{"formula": "MnCo7", "sg": "Im-3m", "xc": "r2SCAN", "max. atomic moment [μB]": 3.40, "μ_0M [T]": 2.19, "magnitude of the spin polarization at the Fermi level [%]": 59, "E(lowest non-FM order) − E(FM) [meV per magnetic atom]": 188}
{"formula": "tetragonal dimolybdenum nitride", "experimental value": "density = 9.3 g/cm³ (β, tetragonal)", "xc": "r2SCAN+rVV10", "ρ [g/cc]": 9.59, "energy relative to the most stable decomposition products [meV per atom]": 42, "cohesive energy of the solid [eV atom⁻¹]": 5.97, "electronic DOS g(E_F) [per eV per atom]": 0.66}
{"formula": "MnWO4", "sg": "P2/c", "case": "(010) surface", "xc": "HSE06, as a correction to r2SCAN+rVV10", "E_vac − E_VBM (HSE06) [eV]": 6.26, "depth of the HSE06 conduction band edge below the vacuum level at the most stable surface [eV]": 3.18}
{"formula": "BaGaN", "sg": "Cmcm", "case": "(111) surface", "xc": "r2SCAN", "E_surf [J/m^2]": 0.46}